Computed values

According to PBEsol, InGa$_{3}$P$_{4}$ (space group Pm, No. 6) (at 3 GPa) has a wavenumber of the lowest-lying optical phonon at the Brillouin zone centre (negative if imaginary) of 50.32 cm^-1.
According to r2SCAN, InAlSe3 (space group Cc) has a formation energy of -0.85 eV atom⁻¹.